ordered Ge0.5Si2.5N4 [Pm], -2% uniaxial strain along [100] | GFN1-xTB (tight binding) | volume: 11.5 Å³/atom
Zr5C3Si2 [C2/m], at 3 GPa | r²SCAN | volume: 15.4 Å³/atom